{"formula": "otherwise H-passivated Si(001)-(2×1) surface", "case": "band of the umbrella of GeH3 bonded to Ge (2 modes per cell) at the reacting site after the step Ge2H6(g) → GeH3* + GeH3* (at the two atoms of one dimer (bare Ge and bare Ge)), simulation cell of 2.4 nm²", "xc": "DFT (PBEsol)", "remark": "not checked against measurements; the product may have lower forms", "IR intensity per cell with the field normal to the surface [km/mol]": 160}
{"formula": "amorphous Ta2O5 with a surface OH density of 4.7 nm⁻²", "case": "band of the O-H stretch of OH bonded to two Ta (the lower in wavenumber of 2 such; one mode per cell), simulation cell of 1.3 nm²", "xc": "rev-vdW-DF2", "remark": "not checked against measurements; one small patch, and a learned potential made the glass", "IR intensity per cell with the field normal to the surface [km/mol]": 1.7}
{"formula": "β-Si3N4(0001) with NH2 and NH coverages of 6.0 and 6.0 nm⁻²", "case": "band of the scissor of NH2 bonded to Si (one mode per cell) at the reacting site before the step N-HfCl3* + NH3 → N-HfCl2(NH2)* + HCl (earlier: HfCl4 binds at N-H and loses Cl as HCl), simulation cell of 1.5 nm²", "xc": "r2SCAN+rVV10", "remark": "not checked against measurements", "IR intensity per cell with the field normal to the surface [km/mol]": 24}
{"formula": "SiO2(101) (α-cristobalite, 4.9 single silanols/nm²)", "case": "band of the wag of SiH2 bonded to two O (mixed with the Si-O stretch of OH bonded to Si; one mode per cell) at the reacting site after the step O-SiH2I* + H2O → O-SiH2(OH)* + HI (earlier: SiH2I2 binds at O-H and loses I as HI), simulation cell of 1.6 nm²", "xc": "r2SCAN+rVV10", "remark": "not checked against measurements; the product may have lower forms", "IR intensity per cell with the field normal to the surface [km/mol]": 0.2}